We ran PBEsol on monoclinic Y2O3 (C2/m) and found that its heat of formation is -3.63 eV per atom. In experiments on Y2O3 (Ia-3), the formation enthalpy is -1907 kJ/mol (298 K).